First-principles data

[rev-vdW-DF2] a-SiO2 (4.1 OH/nm²), band of the symmetric C-H stretch of CH3 bonded to N (3 modes per cell) at the reacting site after the step O-H* + Hf(NEtMe)4 → O-Hf(NEtMe)3* + HNEtMe, 1.5 nm² cell (remark: not checked against measurements; one small patch, and a learned potential made the glass; the product may have lower forms): IR intensity per cell with the field normal to the surface = 80 km/mol